| Formula | Space group | Functional | Result |
|---|---|---|---|
| hexagonal Sc3RhAl3Si2 | P-62m | r²SCAN | plasma energy (a) 2.8 eV; plasma energy (c) 2.8 eV |
| triclinic TeSe2 | P1 | r2SCAN+rVV10 and r2SCAN | largest shear thickness coupling k2 42.6 %; largest clamped film e31f 1.30 C/m²; largest harvesting figure 7.4 GPa |